Calculated properties

orthorhombic Hf$_2$RuPt [Cmcm] by r2SCAN → absorptive part of the interband relative permittivity at 0.5 eV 47, absorptive part of the interband relative permittivity at 0.75 eV 28, absorptive part of the interband relative permittivity at 1 eV 21, absorptive part of the interband relative permittivity at 1.25 eV 25, absorptive part of the interband relative permittivity at 1.5 eV 25, absorptive part of the interband relative permittivity at 2 eV 25
monoclinic Cu$_2$Zn$_8$Al [C2/m] by r2SCAN → absorptive part of the interband relative permittivity at 0.5 eV 172, absorptive part of the interband relative permittivity at 0.75 eV 66, absorptive part of the interband relative permittivity at 1 eV 43, absorptive part of the interband relative permittivity at 1.25 eV 29, absorptive part of the interband relative permittivity at 1.5 eV 25, absorptive part of the interband relative permittivity at 2 eV 15
CaLaIrGa [Amm2] by r2SCAN (remark: metallic, and in good metals electrons carry most of the heat) → electron thermal conductivity k$_e$ at room temperature (WF law) 13 W/(m K), Pugh ratio (K/G) 2.36, longitudinal sound velocity v$_L$ 3.62 km/s, transverse acoustic velocity 1.88 km/s, average sound velocity 2.11 km/s, Debye temperature 215 K, κ$_L$,min 0.48 W/(m K)
tetragonal V$_2$WMn [P4/mmm] by r2SCAN → density of states at the Fermi level 0.42 per eV per atom
orthorhombic FeNi$_2$B [Pnma] by r2SCAN → average Fe Bader charge 0.60 e, average Ni Bader charge -0.08 e, average B Bader charge -0.44 e
rhombohedral Ni$_2$Te$_3$ [R$\bar{3}$c] by r2SCAN → Ni 3d contribution to N(E$_F$) in states per eV per Ni atom 0.58, Te 5s contribution to N(E$_F$) in states per eV per Te atom 0.036, Te 5p contribution to N(E$_F$) in states per eV per Te atom 0.47
tetragonal Ta$_4$CoCu [P4/mcc] by r2SCAN → worst-axis resistivity scaling figure of merit ρ$_0$ × λ 14.5 ×10⁻¹⁶ Ω m²
orthorhombic La$_2$Pt$_5$Si [Imm2] by r2SCAN → spectral width of the indefinite-permittivity range 0.20 eV, mean interband ε″ (800–2500 nm) 34
triclinic PON (phosphoryl nitride) [P1] by r2SCAN → average P Bader charge 3.79 e, average O Bader charge -1.60 e, average N Bader charge -2.19 e
orthorhombic CsNaAu$_2$ [Pnma] by r2SCAN → formation enthalpy -0.33 eV/atom
tetragonal WNi$_2$Ru [P4/mmm] by r2SCAN → Re ε$_r$ at 633 nm wavelength -5.5, imaginary permittivity ε″ at 633 nm 45
tetragonal Ta$_5$Mo$_3$ [P4/mmm] by r2SCAN → bandgap calculated with spin–orbit coupling (SOC) 0.00 eV